Computed values

Rb2TbHoO4 in P2/m; DFT-r2SCAN; hole eff. mass (a direction) 1.9 m0; hole effective mass along b 1.9 m0; hole effective mass perpendicular to the ab plane 3.6 m0
V3SiS6 in P63/mcm; DFT-r2SCAN; ab-plane hole mass 1.6 m0; m*<sub>h</sub>,∥c 26 m0
CsSmMgTe<sub>3</sub> in #63; r2SCAN+rVV10; hole eff. mass (a direction) 0.23 m0; m*<sub>h</sub>,∥c 2.2 m0; hole effective mass along b 2.4 m0
Rb<sub>2</sub>Th(AsO<sub>4</sub>)<sub>2</sub> in #14; DFT-r2SCAN; m<sub>h</sub> at 6° to [001] 16 m0; hole effective mass along b 24 m0; hole mass 6° off the bc-plane normal 34 m0
LiTl<sub>3</sub>Pu<sub>2</sub>S<sub>6</sub> in #12; r2SCAN+rVV10; hole effective mass at 5° from [10−1] 0.69 m0; hole effective mass at 13° from [101] 3.3 m0; hole effective mass along b 50 m0
LiCuZrS<sub>3</sub> in #11; DFT-r2SCAN; hole effective mass along b 0.36 m0; m<sub>h</sub> at 15° to [001] 1.8 m0; hole mass 15° off the bc-plane normal 4.8 m0
NaLiCdTe<sub>2</sub> in #156; r2SCAN+rVV10; ab-plane hole mass 1.0 m0; m*<sub>h</sub>,∥c 2.1 m0
NaCrHfS4 in P2/m; DFT-r2SCAN; hole eff. mass (a direction) 0.39 m0; hole effective mass along b 1.1 m0
AgInO(SO<sub>4</sub>) in #15; DFT-r2SCAN; hole effective mass along b 4.2 m0; hole effective mass at 7° from [10−1] 6.4 m0; hole effective mass at 7° from [101] 12 m0
BaCaLaSbO<sub>6</sub> in #2; DFT-r2SCAN; effective mass of holes at 6° to the ab-plane normal 1.8 m0; hole effective mass at 7° from [1−10] 3.3 m0; hole effective mass at 4° from [110] 20 m0
Na<sub>3</sub>CuO<sub>3</sub> in #136; DFT-r2SCAN; ab-plane hole mass 16 m0; m*<sub>h</sub>,∥c 23 m0
Br<sub>2</sub>IORb<sub>5</sub> in #71; r2SCAN+rVV10; hole eff. mass (a direction) 0.48 m0